Compound	Case	Method	⁶⁹Ga nuclear quadrupole coupling eQV_zz/h [MHz]	Integrated spin magnetization in the atom's Voronoi volume [electrons]
wurtzite gallium nitride	ruthenium substituting for gallium, charge 0, spin 1/2, about Cs symmetry, nucleus: Ga with 4 N at 1.93 to 1.96 Å, 6.39 Å from the atom with the most spin, mean of 2 alike	DD-PBE0 on HSE06 geometries	3.75	0.002